Simulation summary

We ran r²SCAN on monoclinic NaMn2O4 (space group C2/m) and found that its formation energy is -2.0 eV/atom. We ran r²SCAN on hexagonal CaLaSn (space group P63/mmc) (spin polarization neglected) and found that its formation energy is -0.7 eV/atom. When tetragonal Fe7As (space group I4/mmm) is calculated with r²SCAN, the formation energy is 0.0 eV/atom. We ran r²SCAN on cubic GdCu4Ag (space group F-43m) and found that its formation energy is -0.2 eV/atom.